formula  space group  case  method  remark  V/N [A^3/atom]
Mn2CoSn  F-43m  -1.2% uniaxial strain along [111]  DFT-PBEsol  doubtful  12.9